Pd8SbSe2 in C2/m, (100) surface, 13.9 Å film
functional: PET-MAD-S 1.6 (machine-learned potential)
surface energy per unit area: 0.68 J m⁻²

TbRu2P2(100) in I4/mmm, 6.0-Å-thick slab
functional: PET-OMat-S (machine-learned potential)
surface energy per unit area: 1.78 J m⁻²

Sc6As5Se(010) in C2/m, 5.7-Å-thick slab
functional: DFT (PBEsol)
surface energy per unit area: 1.65 J m⁻²

Y5PtZn4(110) in P4/mmm, 5.0-Å-thick slab
functional: PET-OMAD-S (machine-learned potential)
surface energy per unit area: 1.04 J m⁻²

SmCo2Ge2(101) in I4/mmm, 7.3-Å-thick slab
functional: MACE-MPA-0 (machine-learned potential)
surface energy per unit area: 1.58 J m⁻²

Ti2Cu3Al in P63/mmc, (10-10) surface, 12.8 Å film
functional: r2SCAN+D3(BJ)
remark: doubtful: it includes the strain energy of another functional's geometry
surface energy per unit area: 2.41 J m⁻²

AuCu8(110) in I4/mmm, 10.9-Å-thick slab
functional: hybrid DFT (HSE06)
remark: doubtful: it includes the strain energy of another functional's geometry
surface energy per unit area: 1.47 J m⁻²

CaNi4Sb2(100) in P42/mnm, 7.5-Å-thick slab
functional: DFT (PBEsol)
surface energy per unit area: 1.17 J m⁻²

Ca2NiC2(010) in P-3m1, 8.9-Å-thick slab
functional: DFT (PBEsol)
surface energy per unit area: 0.75 J m⁻²

ScNi3Ga2(10-10) in P63/mmc, 7.0-Å-thick slab
functional: DFT (PBEsol)
surface energy per unit area: 2.09 J m⁻²

Sn2HgBi2(001) in P-1, 11.5-Å-thick slab
functional: MACE-MPA-0 (machine-learned potential)
surface energy per unit area: 0.32 J m⁻²

ordered Mg0.2Cd0.4Hg0.4Se(100) in I-4m2, 6.5-Å-thick slab
functional: hybrid DFT (HSE06)
remark: doubtful: it includes the strain energy of another functional's geometry
surface energy per unit area: 0.31 J m⁻²

Ba3LaO4 in I4/mmm, (100) surface, 8.0 Å film
functional: DFT (PBEsol)
surface energy per unit area: 0.46 J m⁻²

Ti2Mo2Rh(110) in I4/mmm, 6.6-Å-thick slab
functional: DFT (r2SCAN)
surface energy per unit area: 2.63 J m⁻²

In2Al2NP3(11-20) in P3m1, 3.8-Å-thick slab
functional: r2SCAN+D4
remark: doubtful: it includes the strain energy of another functional's geometry
surface energy per unit area: 0.73 J m⁻²

Au4ZnGe(100) in Fddd, 9.4-Å-thick slab
functional: optPBE-vdW
remark: doubtful: it includes the strain energy of another functional's geometry
surface energy per unit area: 0.59 J m⁻²

RhAl8(001) in I4/mmm, 7.9-Å-thick slab
functional: r2SCAN+SOC
surface energy per unit area: 1.21 J m⁻²

TeSO4(100) in Ima2, 9.9-Å-thick slab
functional: BEEF-vdW
remark: doubtful: it includes the strain energy of another functional's geometry
surface energy per unit area: 0.44 J m⁻²

Hf5CN4(110) in C2/m, 9.1-Å-thick slab
functional: r2SCAN+SOC
remark: doubtful: it includes the strain energy of another functional's geometry
surface energy per unit area: 2.77 J m⁻²

InAl2B2As5 in R3m, (11-20) surface, 7.6 Å film
functional: BEEF-vdW
remark: doubtful: it includes the strain energy of another functional's geometry
surface energy per unit area: 0.38 J m⁻²

TiMo3(010) in Cmmm, 6.7-Å-thick slab
functional: EAM (force field)
surface energy per unit area: 1.96 J m⁻²

BaIrAs2(001) in Cmcm, 4.5-Å-thick slab
functional: DFT (r2SCAN)
surface energy per unit area: 0.57 J m⁻²

CdHgSSe in Pmn21, (100) surface, 10.6 Å film
functional: PET-OMAD-S (machine-learned potential)
surface energy per unit area: 0.24 J m⁻²

KSrBi in P63/mmc, (10-10) surface, 5.1 Å film
functional: WC
surface energy per unit area: 0.85 J m⁻²